DFT results

[MS-PBEl] BaAl (Pm-3m), on the lattice of BaMg: average DOS within approximately ±0.2 eV of the Fermi level = 0.863 states/eV per atom, mean magnitude of the group velocity on the Fermi surface = 5.127 10⁵ m/s
[rSCAN] CuZr3Hf2 (P4/mmm): average DOS within approximately ±0.2 eV of the Fermi level = 1.055 states/eV per atom
[optB88-vdW] WZrN (Imma): average DOS within approximately ±0.2 eV of the Fermi level = 0.433 states/eV per atom
[DFT (LDA)] NiAs-type NbS (P63/mmc), +3% biaxial strain in the (10-10) plane: average DOS within approximately ±0.2 eV of the Fermi level = 0.678 states/eV per atom, mean magnitude of the group velocity on the Fermi surface = 5.081 10⁵ m/s, ΔE vs. the undeformed cell = 25.89 meV/atom, average in-plane stress (σxx + σyy)/2 (tensile > 0) = 9.235 GPa